Hf3Au2Al (Fd-3m): theory against experiment

### Lattice constant a
| source | value | notes |
|---|---|---|
| r2SCAN meta-GGA | 12.24 Å | calculated |
| lab | 12.09 Å | Ti2Ni type, alloy almost single phase, X-ray powder diffraction |